Computed values

compound	space group	system	method	remark	²⁷Al isotropic hyperfine coupling constant [MHz]	²⁷Al anisotropic hyperfine constant b (A∥ = a + 2b) [MHz]
alpha-Al2O3	R-3c	N on O's site next to interstitial Cu, charge +2, spin 1, about C1 symmetry, nucleus: Al with 5 O at 1.83 to 1.99 Å and 1 N at 2.03 Å, 3.65 Å from the atom with the most spin	r²SCAN on HSE06 geometries	the isotropic part lacks core polarization	5.67	1.49
wurtzite AlN	P6$_{3}$mc	B$_{\mathrm{Al}}$-Ca$_{\mathrm{Al}}$ complex, charge 0, spin 1/2, about Cs symmetry, nucleus: Al with 4 N at 1.88 to 1.90 Å, 4.59 Å from the atom with the most spin, mean of 2 alike	HSE06	the isotropic part lacks core polarization	3.23	1.14
Si$_{2}$N$_{2}$O	Cmc2$_{1}$	Al$_{\mathrm{Si}}$-F$_{\mathrm{O}}$ complex, charge -1, spin 1/2, about C1 symmetry, nucleus: Al with 3 N at 1.83 to 1.87 Å and 1 F at 1.84 Å, part of the defect, 2.86 Å from the atom with the most spin	DD-PBE0 on HSE06 geometries	this charge is never the stable one; the isotropic part lacks core polarization	56.0	7.95
cubic Y$_{2}$O$_{3}$	-	Al$_{\mathrm{Y}}$-O$_{\mathrm{i}}$ complex, charge +1, spin 1/2, on the Y site with 6 O at a mean 2.28 Å, about C1 symmetry, nucleus: Al with 5 O at 1.82 to 2.09 Å, part of the defect, 3.03 Å from the atom with the most spin	r²SCAN on HSE06 geometries	this charge is never the stable one; the isotropic part lacks core polarization	-6.16	0.38
ZrSiO$_{4}$	I4$_{1}$/amd	Al$_{\mathrm{Si}}$ defect, charge 0, spin 1/2, about Cs symmetry, nucleus: Al with 4 O at 1.70 to 1.82 Å, part of the defect, 1.82 Å from the atom with the most spin	DD-PBE0 on HSE06 geometries	a lower, rearranged state exists; the isotropic part lacks core polarization	-21.7	1.46